First-principles data

With HSE06 hybrid DFT, we obtain for a vacancy of Al in α-Al2O3 in R-3c (charge +1, spin 1, about C1 symmetry, nucleus: O with 1 O at 1.48 Å and 2 Al at 1.99 to 2.10 Å, 2.7 Å from the atom with the most spin) (remark: the state is in doubt) a principal ¹⁷O hyperfine value (smallest in size) of -1.01 MHz, a principal ¹⁷O hyperfine value (middle in size) of -1.37 MHz, a principal ¹⁷O hyperfine value (largest in size) of -10.5 MHz and a core-polarization part of the isotropic ¹⁷O hyperfine coupling of 2.64 MHz.
With HSE06 hybrid DFT, we obtain for a cobalt substitutional on hafnium in baddeleyite-type hafnium oxide (charge -1, spin 2, about C1 symmetry, nucleus: O with 3 Hf at 2.12 to 2.21 Å and 1 Co at 2.26 Å, 2.26 Å from the atom with the most spin) a principal ¹⁷O hyperfine value (smallest in size) of -5.50 MHz, a principal ¹⁷O hyperfine value (middle in size) of -5.92 MHz, a principal ¹⁷O hyperfine value (largest in size) of -14.0 MHz and a core-polarization part of the isotropic ¹⁷O hyperfine coupling of 1.86 MHz.